Computed values

1. amorphous InGaZnO$_{4}$ (a-InGaZnO$_{4}$), Zn atom (bonded to 4 O; 3.32 Å from the defect) at an O vacancy (charge +2; the missing O was bonded to 1 In and 3 Zn; nearest metals Zn at 2.0 Å, In at 2.2 Å, Zn at 2.4 Å, Zn at 2.7 Å and Zn at 3.3 Å): HSE06 on r2SCAN geometries (remark: such values missed their lab check; a learned potential made the glass; includes a lasting rearrangement of the glass; the sign means little, as η is near 1) quadrupole coupling C_Q of ⁶⁷Zn 29.4 MHz